{"compound": "NbNiNaO4", "space_group": "P4_322", "method": "DFT-r2SCAN", "largest local spin magnetic moment μ_spin [Bohr magnetons]": 1.710}
{"compound": "Pd2CoSi6", "space_group": "I4/mmm", "system": "at the lattice parameters of CoNi2Si6", "method": "LDA (VWN)", "calculated band gap [eV]": 0.0}
{"compound": "Zn2CaSb2", "space_group": "P-3m1", "system": "at 4 gigapascals", "method": "SCAN", "electronic density of states near the Fermi level (within about 0.2 eV) [states/eV per atom]": 0.031}
{"compound": "AuTh", "space_group": "Cmcm", "system": "under biaxial strain of +1% in the (001) plane", "method": "MACE-MPA-0 (machine-learned potential)", "V/N [Å³ per atom]": 27}
{"compound": "W2ZnMgO8", "space_group": "P2", "system": "+1.2% uniaxial deformation along [001]", "method": "DFT-PBE", "reciprocal of the direction-averaged inverse hole effective mass [m0]": 2.272}
{"compound": "In2ZnSiO6", "space_group": "R-3", "method": "SevenNet-l3i5 (machine-learned potential)", "elastic tensor component C44 [GPa]": 52.38, "Poisson's ratio νH in the Hill approximation": 0.303, "polycrystalline longitudinal sound velocity [km/s]": 5.959, "S-wave velocity of the polycrystalline material [km/s]": 3.167, "elastic Debye temperature θD [K]": 476.1}
{"compound": "Ga2AgCo", "space_group": "Amm2", "method": "DFT (LDA)", "calculated band gap [eV]": 0.0}
{"compound": "CrRe7Ge14", "space_group": "Cm", "method": "DFT-PBE", "largest local spin magnetic moment μ_spin [Bohr magnetons]": 1.120}
{"compound": "SiWO5", "space_group": "Pmma", "method": "DFT-PBEsol", "E_f [eV/atom]": -2.1}
{"compound": "WPt3Si4", "space_group": "Pm", "method": "DFT-PBE", "electronic density of states near the Fermi level (within about 0.2 eV) [states/eV per atom]": 0.428}
{"compound": "TaMoCo6", "space_group": "P4/mmm", "system": "at 5 GPa", "method": "DFT-PBEsol", "dilatation ΔV/V [%]": -1.685}
{"compound": "GaInSc2Cd2O8", "space_group": "C2/m", "system": "under biaxial strain of -2% in the (010) plane", "method": "DFT-PBE", "reciprocal of the direction-averaged inverse hole effective mass [m0]": 1.457, "ΔE vs. the undeformed cell [meV atom⁻¹]": 8.156, "direction-averaged in-plane stress σip (positive for tension) [GPa]": -4.715}
{"compound": "TaPtS2Se2", "space_group": "C2/m", "method": "DFT (LDA)", "V/N [Å³ per atom]": 20}
{"compound": "CdPbF4", "space_group": "P4/mmm", "system": "+3% uniaxial deformation along [110]", "method": "GW (G₀W₀@LDA)", "calculated band gap [eV]": 5.1}
{"compound": "SnSi4C5", "space_group": "Imm2", "system": "+1% biaxial strain in the (001) plane, other dimensions held", "method": "mBJ", "remark": "doubtful", "reciprocal of the direction-averaged inverse hole effective mass [m0]": 0.650}
{"compound": "CsLiTaNbO6", "space_group": "R3m", "method": "DFT-PBEsol", "V/N [Å³ per atom]": 13}
{"compound": "NaLiBi2O6", "space_group": "R3", "method": "MACE-MPA-0 (machine-learned potential)", "lowest optical phonon frequency at Γ (imaginary shown as negative) [cm-1]": 118.7}
{"compound": "AgIn2Sn2", "space_group": "Fmm2", "system": "at 1 GPa", "method": "DFT-PBEsol", "d_max from Ag to its first coordination shell [angstrom]": 3.536, "dilatation ΔV/V [%]": -1.703}
{"compound": "Sn4Ni3Ru", "space_group": "R3", "method": "PET-OMat-S (machine-learned potential)", "incompressibility [GPa]": 119}
{"compound": "GaInSc2S6", "space_group": "R3", "method": "DFT-PBE", "V/N [Å³ per atom]": 21}
{"compound": "CdHgTe2", "space_group": "P3m1", "system": "-2% uniaxial strain along [11-20]", "method": "DFT (LDA)", "calculated band gap [eV]": 0.0}
{"compound": "defect chalcopyrite ZnGa2S4", "space_group": "I-4", "system": "+1% uniaxial strain along [100]", "method": "DFT-PBEsol", "V/N [Å³ per atom]": 20}
{"compound": "Fe2RuBiO6", "space_group": "R3", "method": "DFT-PBE", "E_f [eV/atom]": -1.0}
{"compound": "InSc2BiN4", "space_group": "P4/mmm", "system": "under biaxial strain of -1% in the (001) plane", "method": "DFT-PBEsol", "unit-cell parameter a [angstrom]": 4.629, "cell length c [angstrom]": 4.753, "mass density [g/cm3]": 7.659, "mean NN distance [angstrom]": 2.315, "shortest Sc nearest-neighbour distance [angstrom]": 2.315, "d_max from Sc to its first coordination shell [angstrom]": 2.376}